First-principles data

Mo in place of Al at the Σ = 5 (310) symmetric tilt grain boundary (tilt axis [001]) in θ-CuAl2, optimal segregation site, A = 0.91 nm² per solute atom by r2SCAN -> shortest Mo-Al distance from the solute 2.60 Å, shortest Mo-Cu distance from the solute 2.73 Å, Hirshfeld magnetic moment of the Mo solute 0.00 μB, Voronoi volume of the Mo solute 15.3 Å³